{"formula": "Cu (fcc) sigma-9 (221)[11̄0] symmetric tilt boundary containing Mo", "case": "solute replacing Cu at 2.2 Å from the GB plane, coverage of 1 atom per 0.77 nm²", "xc": "r2SCAN", "remark": "this method missed its lab check", "segregation energy ΔE_seg from a bulk Cu substitutional site (negative if bound) [eV]": -0.07}